First-principles data

Calculations on Cs2LiTiF6 in C2/m with r2SCAN+U yield a m* of holes at 3° from the c-axis of 46 m_e. Calculations on O$_7$P$_2$V in P$\bar{1}$, No. 2 with r2SCAN+U yield a m$_h$ at 3° to the (001) plane normal of 4.7 m_e, a m$_h$* (6° from b) of 7.7 m_e and a m$_h$ at 9° to [100] of 44 m_e. With r2SCAN+rVV10, we obtain for Ga$_2$STe$_2$ in Cc, No. 9 a m$_h$* at 2° from [10$\bar{1}$] of 0.82 m_e, a hole effective mass along [010] of 0.92 m_e and a m$_h$ at 21° to the (001) plane normal of 1.2 m_e. Calculations on Br$_8$Fe$_2$RbSr in P1, No. 1 with r2SCAN+U+rVV10 yield a hole effective mass along [010] of 10 m_e.